DFT results

Formula, Space group, Case, Theory, Calculated minimum vertical band gap [eV], expt.
rock-salt BaSe, Fm-3m, -1% biaxial strain in the (001) plane, DFT (PBE), 2.352, "unstrained BaSe (NaCl type, Fm-3m): smallest direct gap = 3.66 eV (single crystal, 2 K, direct gap at X point)"